Simulation summary

## Rb2Al2PbSn [P4mm], +6.75% shear strain between [110] and [001]
vdW-DF-C09 results
remark: doubtful
electronic density of states near the Fermi level (within about 0.2 eV): 0.176 states/eV per atom

## MgY₂ [I4/mmm], +1.5% equibiaxial strain in (100)
r2SCAN+SOC results
electronic density of states near the Fermi level (within about 0.2 eV): 1.339 states/eV per atom
average electron speed at the Fermi level: 2.167 10⁵ m/s
ΔE vs. the undeformed cell: 2.751 meV per atom
mean in-plane normal stress in the tension-positive convention: 0.924 GPa

## LaIr₃B [Pm3̄m]
r²SCAN results
electronic density of states near the Fermi level (within about 0.2 eV): 0.516 states/eV per atom

## CaTlO₃ [Pm3̄m]
SCAN results
electronic density of states near the Fermi level (within about 0.2 eV): 0.175 states/eV per atom

## SiS3 [P21/m], at 1.5 GPa
r2SCAN+rVV10 results
electronic density of states near the Fermi level (within about 0.2 eV): 0.231 states/eV per atom

## HfFePd₆ [P4/mmm], -2.4% equibiaxial strain in (001)
WC results
electronic density of states near the Fermi level (within about 0.2 eV): 0.458 states/eV per atom
spin polarization ratio near the Fermi energy: -17.25 %
max. atomic spin moment m_s: 3.368 μB

## Pd₃Al [Pm3̄m]
r²SCAN results
electronic density of states near the Fermi level (within about 0.2 eV): 0.753 states/eV per atom
average electron speed at the Fermi level: 3.725 10⁵ m/s
polycrystalline shear modulus in the Voigt-Reuss-Hill approximation: 57.10 GPa
Hill-averaged Young's modulus: 155.2 GPa
stiffness matrix element C11: 222.4 GPa
stiffness matrix element C12: 165.0 GPa

## MoVGaC [P3̄m1]
vdW-DF3-opt2 results
electronic density of states near the Fermi level (within about 0.2 eV): 0.526 states/eV per atom